rhombohedral InScO3 [R3m], (11-20) surface plane, 6.8 Å thick layer
functional: r2SCAN
E_vac − E_VBM: 6.33 eV

monoclinic Cs3PSeS2 [Cm]
functional: PBEsol
cell volume per atom: 34.1 Å3/atom